| crystal | space group | theory | result |
|---|---|---|---|
| Rb2PaI5Br | I4mm, No. 107 | r2SCAN+rVV10 shifted to the HSE06 gap | ordinary refractive index at 589 nm 1.89; n (E ∥ c, λ = 589 nm) 1.87 |
| K4SnSiS6 | P1, No. 1 | r2SCAN+rVV10 shifted to the HSE06 gap | n(589 nm) at 10° from the a axis 1.94; principal refractive index at 589 nm (axis inclined 31° to c) 2.06; index of refraction at 34° to the b-axis for a wavelength of 589 nm 2.07 |
| Li2CaCeF8 | I-4, No. 82 | r2SCAN shifted to the HSE06 gap | ordinary refractive index at 589 nm 1.58; n (E ∥ c, λ = 589 nm) 1.61 |
| Pb2ZnSi2O7 | P-421m | r2SCAN shifted to the HSE06 gap | ordinary refractive index at 589 nm 1.95; n (E ∥ c, λ = 589 nm) 1.98 |
| palladium dioxide (PdO2) | Cmce, No. 64 | r2SCAN+rVV10 shifted to the HSE06 gap | refractive index at 589 nm for light polarized along a 3.49; refractive index at 589 nm for light polarized along b 3.35; n (E ∥ c, λ = 589 nm) 2.66 |
| CaCu2O4 | I41/amd, No. 141 | r2SCAN shifted to the HSE06 gap | ordinary refractive index at 589 nm 2.49; n (E ∥ c, λ = 589 nm) 1.73 |
| Na2GaBS4 | I-4, No. 82 | r2SCAN shifted to the HSE06 gap | ordinary refractive index at 589 nm 2.27; n (E ∥ c, λ = 589 nm) 2.21 |
| Ni2V4O9 | Cc, No. 9 | r2SCAN+U shifted to the HSE06 gap | n(589 nm) at 6° from the a axis 2.72; refractive index at 589 nm for light polarized along b 2.85; principal refractive index at 589 nm (axis nearly normal to the ab plane) 3.05 |
| Ba3Cr2SbO9 | Ama2 | r2SCAN+U shifted to the HSE06 gap | refractive index at 589 nm for light polarized along a 1.43; refractive index at 589 nm for light polarized along b 2.07; n (E ∥ c, λ = 589 nm) 2.05 |
| MgInPuCl6 | P-31c | r2SCAN+rVV10 shifted to the HSE06 gap | ordinary refractive index at 589 nm 1.79; n (E ∥ c, λ = 589 nm) 1.77 |
| AgCoScCl6 | P-31c, No. 163 | r2SCAN+U shifted to the HSE06 gap | ordinary refractive index at 589 nm 1.95; n (E ∥ c, λ = 589 nm) 1.93 |
| ZnPtTeO6 | P42nm | r2SCAN shifted to the HSE06 gap | ordinary refractive index at 589 nm 2.41; n (E ∥ c, λ = 589 nm) 2.64 |
| Ga2SeS2 | Imm2 | r2SCAN shifted to the HSE06 gap | refractive index at 589 nm for light polarized along a 2.53; refractive index at 589 nm for light polarized along b 2.61; n (E ∥ c, λ = 589 nm) 2.61 |
| BiCoO(PO4) | P21/c, No. 14 | r2SCAN+U shifted to the HSE06 gap | principal refractive index at 589 nm (axis inclined 39° to c) 1.95; refractive index at 589 nm for light polarized along b 1.99; n(589 nm) at 16° from the a axis 1.99 |
| Cd3(AsO4)2 | P-1 | r2SCAN shifted to the HSE06 gap | principal refractive index at 589 nm (axis inclined 60° to c) 1.86; principal refractive index at 589 nm (axis inclined 32° to c) 1.90; n(589 nm) at 19° from the a axis 1.92 |
| strontium disulfide (SrS2) | C2/c, No. 15 | r2SCAN+rVV10 shifted to the HSE06 gap | n(589 nm, E ⊥ ab) 2.06; refractive index at 589 nm for light polarized along b 2.25; refractive index at 589 nm for light polarized along a 2.70 |